DFT results

When a TaNiGe(100) slab in Pnma (d_slab = 12.4 Å) is calculated with r²SCAN+rVV10, the near-Fermi-level density of states (DOS, window half-width ≈ 0.2 eV) is 0.786 states/eV per atom.
When a Ti2ZnSn(100) slab in I4/mmm (d_slab = 8.0 Å) is calculated with DFT-r2SCAN, the near-Fermi-level density of states (DOS, window half-width ≈ 0.2 eV) is 0.980 states/eV per atom.
When a 9R Li(0001) slab in R-3m (d_slab = 7.4 Å) is calculated with TASK, the near-Fermi-level density of states (DOS, window half-width ≈ 0.2 eV) is 0.443 states/eV per atom.
We ran optB88-vdW on a Cr5Ir(110) slab in P4/mmm (d_slab = 8.0 Å) (remark: doubtful) and found that its near-Fermi-level density of states (DOS, window half-width ≈ 0.2 eV) is 1.140 states/eV per atom, its spin polarization P close to the Fermi level is 20.53 % and its maximum local spin moment is 1.963 μ_B.
We ran rMS-RPBEl on a (10-10)-oriented film of La3CoAl3Si2 (thickness ≈ 12 Å, indices referred to the ordered cell, Lu substituted for the outermost La) and found that its near-Fermi-level density of states (DOS, window half-width ≈ 0.2 eV) is 0.503 states/eV per atom.
We ran BLYP on the (10-10) surface of ScRu3Sn2 in P-3m1 (11.7 Å film) and found that its near-Fermi-level density of states (DOS, window half-width ≈ 0.2 eV) is 0.610 states/eV per atom.
When a ZrTiN2(10-10) slab in P-3m1 (d_slab = 9.0 Å) is calculated with DFT-r2SCAN, the near-Fermi-level density of states (DOS, window half-width ≈ 0.2 eV) is 0.395 states/eV per atom.
We ran DFT-PBEsol on a HfZr2MoC4(010) slab in C2/m (d_slab = 8.1 Å) and found that its near-Fermi-level density of states (DOS, window half-width ≈ 0.2 eV) is 0.365 states/eV per atom.
When a (110)-oriented film of Mg3PdZn (thickness ≈ 9 Å, indices referred to the ordered cell, In substituted for the outermost Mg) is calculated with DFT (LDA), the near-Fermi-level density of states (DOS, window half-width ≈ 0.2 eV) is 0.378 states/eV per atom.
We ran DFT-HSE06 on Rh3Ga in Pmmn and found that its near-Fermi-level density of states (DOS, window half-width ≈ 0.2 eV) is 0.497 states/eV per atom.
We ran BEEF-vdW on the (010) surface of Sr3In4Al2 in C2/m (9.7 Å film) and found that its near-Fermi-level density of states (DOS, window half-width ≈ 0.2 eV) is 0.651 states/eV per atom.
When FePd2Ni6 in C2/m is calculated with rev-vdW-DF2, the near-Fermi-level density of states (DOS, window half-width ≈ 0.2 eV) is 1.158 states/eV per atom, the spin polarization P close to the Fermi level is -70.83 % and the maximum local spin moment is 2.903 μ_B.
We ran rev-vdW-DF2 on a Nb5WMo4(101) slab in P4/mmm (d_slab = 6.3 Å) (remark: doubtful) and found that its near-Fermi-level density of states (DOS, window half-width ≈ 0.2 eV) is 0.982 states/eV per atom.
We ran DFT-PBEsol on the (110) surface of Co4Pt3Pd2Ni in P4/mmm (5.6 Å film) and found that its near-Fermi-level density of states (DOS, window half-width ≈ 0.2 eV) is 1.563 states/eV per atom, its spin polarization P close to the Fermi level is -66.25 % and its maximum local spin moment is 2.099 μ_B.
We ran DFT-r2SCAN on a Ca3La2(11-20) slab in R-3m (d_slab = 5.6 Å) and found that its near-Fermi-level density of states (DOS, window half-width ≈ 0.2 eV) is 1.452 states/eV per atom.
When an AuAg(001) slab in Imma (d_slab = 14.2 Å) is calculated with DFT-PBEsol, the near-Fermi-level density of states (DOS, window half-width ≈ 0.2 eV) is 0.280 states/eV per atom.
We ran DFT (LDA) on the (100) surface of Pd2GeSi in P21 (14.8 Å film) and found that its near-Fermi-level density of states (DOS, window half-width ≈ 0.2 eV) is 0.350 states/eV per atom.
We ran DFT-PBEsol on a Pd4Au3In2(001) slab in C2/m (d_slab = 8.3 Å) (remark: doubtful) and found that its near-Fermi-level density of states (DOS, window half-width ≈ 0.2 eV) is 0.359 states/eV per atom.
When a La2In(001) slab in Pnma (d_slab = 19.5 Å) is calculated with DFT-r2SCAN (remark: doubtful: the cells may differ in a second way, such as a distortion that only some of them made, so their differences needn't come from the stated change), the near-Fermi-level density of states (DOS, window half-width ≈ 0.2 eV) is 0.964 states/eV per atom.
When a LaRh4Sn6(001) slab in I-42m (d_slab = 9.6 Å) is calculated with BLYP, the near-Fermi-level density of states (DOS, window half-width ≈ 0.2 eV) is 0.534 states/eV per atom.
When a TaNi2Al3(110) slab in P4/mmm (d_slab = 6.1 Å) is calculated with HISS+SOC, the near-Fermi-level density of states (DOS, window half-width ≈ 0.2 eV) is 0.400 states/eV per atom.
When a La3Cr2N6(101) slab in I4/mmm (d_slab = 11.2 Å) is calculated with DFT-r2SCAN, the near-Fermi-level density of states (DOS, window half-width ≈ 0.2 eV) is 0.330 states/eV per atom and the spin polarization P close to the Fermi level is 86.27 %.
When a free-standing 2D crystal of 2H-VSe2 in P6_3/mmc (2L) is calculated with HLE17, the near-Fermi-level density of states (DOS, window half-width ≈ 0.2 eV) is 0.173 states/eV per atom, the spin polarization P close to the Fermi level is 98.18 % and the maximum local spin moment is 1.771 μ_B.
When the (110) surface of WCr4 in I4/m (13.7 Å film) is calculated with vdW-DF-C09, the near-Fermi-level density of states (DOS, window half-width ≈ 0.2 eV) is 0.768 states/eV per atom.
When a Hf6GeAs2(10-10) slab in P-62m (d_slab = 12.4 Å) is calculated with HSE12s, the near-Fermi-level density of states (DOS, window half-width ≈ 0.2 eV) is 0.545 states/eV per atom.
When Ir2PdSi2 in P4/mbm is calculated with DFT-r2SCAN, the near-Fermi-level density of states (DOS, window half-width ≈ 0.2 eV) is 0.319 states/eV per atom.
We ran DFT-PBEsol on a Ta5W(110) slab in P4/mmm (d_slab = 6.9 Å) and found that its near-Fermi-level density of states (DOS, window half-width ≈ 0.2 eV) is 1.103 states/eV per atom.
When the (010) surface of Nb2WRuO8 in Cmmm (6.9 Å film) is calculated with DFT (LDA), the near-Fermi-level density of states (DOS, window half-width ≈ 0.2 eV) is 0.468 states/eV per atom.
When the (010) surface of IrSi in P21/c (20.5 Å film) is calculated with BEEF-vdW, the near-Fermi-level density of states (DOS, window half-width ≈ 0.2 eV) is 0.198 states/eV per atom.
We ran DFT-PBEsol on a WNi8(001) slab in I4/mmm (d_slab = 5.3 Å) and found that its near-Fermi-level density of states (DOS, window half-width ≈ 0.2 eV) is 1.556 states/eV per atom.
We ran HSEsol on the (11-20) surface of ScRu2CoGa4 in R-3m (10.6 Å film) and found that its near-Fermi-level density of states (DOS, window half-width ≈ 0.2 eV) is 0.392 states/eV per atom.
We ran N12 on the (110) surface of Hf5Te4 in I4/m (22.5 Å film) and found that its near-Fermi-level density of states (DOS, window half-width ≈ 0.2 eV) is 0.553 states/eV per atom.